DFT results

| Crystal | Symmetry | Case | Method | Percentage of n-type resistivity due to acoustic-phonon scattering, rounded to the nearest 5% [%] | HSE06 electron DOS effective mass [m₀] |
|---|---|---|---|---|---|
| Mg6SbPN2 | P4/mmm | carriers: electrons | PBEsol, with HSE06's band energies | 0.0 | 0.47 |
| KMgP | P4/nmm | carriers: electrons | PBEsol, with HSE06's band energies | 0.0 | 0.23 |